Crystal  Space group  System  Functional  Result
Pd5NiGe3  Amm2  +3.6% uniaxial strain along [010], other dimensions held  revTPSS  density of states within about 0.2 eV of the Fermi level 0.240 states/eV per atom
orthorhombic Zr₃HfO₈  C222, #21  -  r²SCAN  electron effective mass 0.63 electron masses